Q: What does r2SCAN ΔSCF on r2SCAN+rVV10 geometries give for an N atom (in C16H41HfN4; bonded to H, 2 C and Hf; donating an H bond to O) of reacted Hf(NEt2)4 (turned into C16H41HfN4 (with H from the slab, on O)) on a-SiO2 with OH coverage of 4.1 nm⁻² (adsorbed at an areal density of 0.34/nm²) (remark: its lab check passed, but had no case like this; one small patch, and a learned potential made the glass; the surface is metastable, as it has a lower form; other products may be lower)?
A: The core-level N 1s binding energy (from the vacuum level of the adsorbate-free surface, calibrated to one measured line) is 405.17 eV.

Q: What does HSE06 ΔSCF on r2SCAN+rVV10 geometries give for a surface N atom (bonded to H and Si, and to Si of the adsorbate; donating an H bond to N; level with the adsorbate-free surface's top heavy atom) beside the adsorbed product of the step N-SiH2Cl* + H → N-SiHCl* + H2 (earlier: SiH2Cl2 binds at N-H and loses Cl as HCl) on β-Si3N4(0001) with 6.0 NH2 and 6.0 NH per nm² (coverage 0.67 per nm²) (remark: its lab check passed, but had no case like this; the product may have lower forms)?
A: The core-level N 1s binding energy (from the vacuum level of the adsorbate-free surface, calibrated to one measured line) is 401.64 eV and the core-level N 1s binding-energy shift (relative to the substrate's own line) is 1.20 eV.